{"formula": "ordered InTe0.5S0.5", "sg": "Pmn21", "xc": "DFT (PBEsol)", "remark": "doubtful", "ε(0)": 25}
{"formula": "ordered Mg0.125Zn0.875S0.625Se0.375", "sg": "P3m1", "xc": "DFT (PBEsol)", "ε(0)": 9}
{"formula": "TlGaCl2F4", "sg": "C2/m", "xc": "r²SCAN+D3(BJ)-ATM", "ε(0)": 11}
{"formula": "Cs2SF4Cl2", "sg": "I4/m", "case": "on the lattice of Cs2SeF4Cl2", "xc": "DFT (PBEsol)", "ε(0)": 14}
{"formula": "KRbSrCd2S4", "sg": "Cm", "xc": "DFT (PBEsol)", "ε(0)": 11}
{"formula": "NaYO2", "sg": "P63/mmc", "case": "-1% uniaxial strain along [11-20]", "xc": "DFT (PBEsol)", "ε(0)": 15}
{"formula": "ordered CaS0.8Se0.2", "sg": "C2/m", "xc": "DFT (PBEsol)", "ε(0)": 12}
{"formula": "Ba2Bi2S5", "sg": "C2/m", "xc": "r2SCAN meta-GGA", "ε(0)": 60}